Within r²SCAN+D3(BJ), monoclinic TiZrHf₂S₂Se₆ [Cm, monoclinic] is found to have an enthalpy of mixing ΔH_mix from the C2/m end members HfZrSSe₃ and HfTiSSe₃ of 3.784 meV atom⁻¹.